RPBE at r²SCAN's lattice predicts that Cl_O–N_O in cuprite dicopper oxide (charge state 0, Cs symmetry) (remark: the structure may be metastable in r2SCAN) has a mean distance from N to 4 Cu neighbours (for the defect's N) of 1.846 Å.